Simulation summary

Task: estimate the r2SCAN+rVV10 result for Cs2SrF4 (No. 139).
Answer: volume 23 Å³ per atom

Task: estimate the DFT (r2SCAN) result for BaMg20B32 (P6/mmm).
Answer: compression modulus 105 GPa

Task: estimate the the study of a defect (r2SCAN+rVV10, against HSE06's band edges) result for a H_{i} center in C4N5S3 (No. 14).
Answer: E_f(defect) at E_F = (E_V + E_C)/2 for the most favorable chemical potentials 0.23 eV

Q: What does DFT (r2SCAN) give for Ba3Ge4Se (No. 140)?
A: The volume is 31 Å³ per atom.

Task: estimate the DFT (r2SCAN) result for a La5Ge3(11-22) slab (No. 193).
Answer: workfunction 2.9 eV

Q: What does DFT (r2SCAN) give for a Ba6ZnSnO2(010) slab (No. 44) (remark: on (010), with the saddle 0.29 eV below the gas)?
A: The DFT-r2SCAN reaction barrier for NH3 dissociation starting from the free molecule and clean surface is 0.00 eV.

Q: What does DFT (r2SCAN) give for an Y3Zr2Sn2Ge(001) slab (No. 63)?
A: The workfunction is 3.1 eV.

Q: What does DFT (r2SCAN) give for Cu9Sn8 (No. 42)?
A: The density is 8.22 g/cm^3, the formation energy with respect to competing phases is 24 meV/atom, the atomization energy per atom is 3.57 eV per atom and the DOS at E_F is 0.29 per eV per atom.

Task: estimate the DFT (r2SCAN) result for Ga2Al7 (P-3m1).
Answer: enthalpy of formation 0.0 eV per atom

Q: What does DFT (r2SCAN) give for TiRe (No. 221)?
A: The density is 13.00 g/cm^3, the formation energy with respect to competing phases is 49 meV/atom, the atomization energy per atom is 6.54 eV per atom and the DOS at E_F is 0.71 per eV per atom.

Task: estimate the r2SCAN+rVV10 result for La4Si2PO8Cl (P21/m).
Answer: density 5.25 g/cm^3, formation energy with respect to competing phases 32 meV/atom and atomization energy per atom 6.70 eV per atom

Q: What does r2SCAN+rVV10 give for NaIn6Sb6 (No. 166)?
A: The calculated E_gap is 0.0 eV.

Task: estimate the DFT (r2SCAN) result for K3TaO4 (No. 31).
Answer: volume 22 Å³ per atom

Q: What does DFT (r2SCAN) give for La3Si (No. 63)?
A: The density is 5.82 g/cm^3, the formation energy with respect to competing phases is 89 meV/atom, the atomization energy per atom is 4.48 eV per atom and the DOS at E_F is 0.94 per eV per atom.

Q: What does DFT (r2SCAN) give for Sr4Hf5N9 (P21/m)?
A: The volume is 14 Å³ per atom.

Task: estimate the r2SCAN+rVV10 result for CsCu7 (No. 12).
Answer: density 5.11 g/cm^3, formation energy with respect to competing phases 114 meV/atom, atomization energy per atom 3.60 eV per atom and DOS at E_F 0.41 per eV per atom